crystal & space group & method & polarization extinction ratio (PER) of the wire grid at 248 nm [dB] & TM transmittance of the wire-grid polarizer at 248 nm [%] \\
\hline
O$_{10}$Ru$_{3}$Sr$_{4}$ & Cmce, orthorhombic & Meep, on r2SCAN & 11.8 & 61 \\